Computed values

Within r2SCAN + transition-state theory with a kT/h prefactor, V_O near the a-Al₂O₃/a-In₃GaZn₂O₈ interface (1.7 Å into the amorphous In3GaZn2O8 from interface 2, total charge 0, reaction: the O vacancy + H2 → 2 H on its cations) (remark: one path at one site in one model; an end point may not be fully relaxed; not checked against measurements) is found to have a decadic logarithm of the forward rate constant in 1/s, corrected for zero-point energy, at 125 °C of 0.2, a decadic logarithm of the forward rate constant in 1/s, corrected for zero-point energy, at 400 °C of 5.6, a decadic logarithm of the ZPVE-corrected rate constant of the reverse reaction in s⁻¹ at 125 °C of -0.2 and a decadic logarithm of the ZPVE-corrected rate constant of the reverse reaction in s⁻¹ at 400 °C of 5.4. CaF2-type CoSi₂ was studied in rev-vdW-DF2 in VASP, where its enthalpy of formation equals -0.46 eV per atom. As measured, it has a formation enthalpy of -102.9 kJ/mol. An O atom (bonded to 1 In and 3 Ga at 1.92 to 2.19 Å) in amorphous InGaZnO4 (cooled at 270 K/ps) (defect-free, quenched sample 4) was studied in LAK on r2SCAN geometries (remark: such values missed their lab check; a learned potential made the glass), where its ¹⁷O QCC (C_Q) equals -1.35 MHz. The etch step (*Ge)3GeH + H2O(g) + H2O(g) → (*Ge)2GeH(OH) + *GeH + H2O(g) (H2O breaking the Ge-Ge back bond, with a second H2O as the proton's relay) on Ge(111), with one H on each top Ge atom (1.25 nm² cell) was studied in rev-vdW-DF2//r2SCAN+rVV10 (remark: not checked against measurements), where its coadsorption energy E_coads of both reactant molecules (negative = bound) equals -0.48 eV, its energy of the separated products relative to the separated reactants equals 0.91 eV, its final-state energy relative to the separated reactants (products still adsorbed) equals 0.67 eV and its desorption energy of the gas-phase product equals 0.24 eV. Within DFT-r2SCAN, the intrinsic I1 fault on the (0001) plane in OZn (P6₃mc) (free-electron density of 2×10²⁰ /cm³) is found to have an expansion normal to the fault plane of 0.013 Å. the elementary step SiHF₃* + * → SiF₃* + H* on TaSi₂(10-12) with Si termination was studied in r2SCAN+rVV10//rev-vdW-DF2 (remark: the same calculation in rev-vdW-DF2 missed its lab check; no saddle, as the path falls straight to the products; the top lies below the separated reactants or products), where its energy barrier of the proposed pathway from the adsorbed reactant equals -0.10 eV and its apparent activation energy along the proposed path, relative to the reactant in the gas phase equals -0.37 eV. the aqueous cleavage of the Si-N bond of Si(NH2)3-NHCH3 (a cluster model of SiCN) by HF (3 further explicit waters, etchant at 1 mol/L, associative path) was studied in DLPNO-CCSD(T)/CBS//B3LYP-D4 plus ωB97M-V/SMD solvation (remark: this method missed its lab check), where its Gibbs free energy of the reactant complex relative to the separated reactants at 25 °C equals -8.7 kJ mol⁻¹, its Gibbs free energy change at 25 °C from the separated reactants to transition state 1 (Si-F bond-forming step) equals 4.7 kJ mol⁻¹, its ΔG(separated reactants → intermediate adduct) at 25 °C equals -55.7 kJ mol⁻¹, its ΔG of TS2 vs. separated reactants (Si–N cleavage, 25 °C) equals -29.1 kJ mol⁻¹ and its free energy of the product complex with respect to the isolated reactants at 25 °C equals -97.9 kJ mol⁻¹. An O atom (bonded to 2 Si at 1.62 to 1.63 Å with an angle of 120°; 2.7 Å from the defect's centre; 5.8 Å into the amorphous SiO2 from the interface) at an O vacancy (charge 0; 5.1 Å into the amorphous SiO2 from the interface) in a stack of SiO₂ on (111)-oriented Si was studied in HSE06 ΔSCF (remark: atoms' shifts narrowly missed their lab check; one small model of the interface), where its O 1s BE shift vs. the same atom without the defect equals 0.15 eV. Within r2SCAN on HSE06 geometries, an aluminum atom occupying an indium lattice site (Al_In) in cubic In₂O₃ (charge +1, spin 1/2, on the In site with 6 O at a mean 2.19 Å, about C2 symmetry, nucleus: In with 5 O at 2.11 to 2.19 Å, 2.53 Å from the atom with the most spin, mean of 2 alike) (remark: the isotropic part lacks core polarization) is found to have an indium-115 isotropic HFC constant of -129 MHz and a ¹¹⁵In dipolar hyperfine coupling T (A∥ = A_iso + 2T) of 2.65 MHz. Within r2SCAN molecular dynamics, the recoil ejection of Br from the surface of (110)-oriented molybdenum with 4.8 × 10¹⁴ bromine atoms/cm² added to its bare surface (outermost surface Br, 3-fold coordinated to Mo, one run after a 4.395 eV kick straight out along the normal, lateral cell area 0.84 nm², 0 K) (remark: the fragment may still share charge with the slab where its flight was stopped) is found to have a PE gain (t = 16.59 fs) of 0.61 eV, a PE gain (t = 35.61 fs) of 1.54 eV, a PE gain (t = 53.97 fs) of 2.21 eV, a PE gain (t = 79.98 fs) of 2.86 eV, a PE gain (t = 111.11 fs) of 3.28 eV and a PE gain (t = 140.53 fs) of 3.45 eV. Within ωB97M-V//ωB97X-D3(BJ), Br atom loss from gaseous PBr₂ to form PBr (remark: not checked against measurements) is found to have a bond cleavage energy at 0 K of 2.66 eV. An O atom (bonded to 2 In and 1 Ga; 3.50 Å from the defect) at interstitial H (charge +1; as a hydroxyl; nearest metals In at 2.5 Å, In at 2.6 Å, In at 2.8 Å, Ga at 3.1 Å and In at 3.1 Å) in amorphous multicomponent oxide with In, Ga and Zn cations in a mole ratio of 4:1:1 was studied in DFT-r2SCAN (remark: such values missed their lab check; a learned potential made the glass), where its ¹⁷O QCC (C_Q) equals 4.76 MHz and its quadrupolar asymmetry equals 0.64.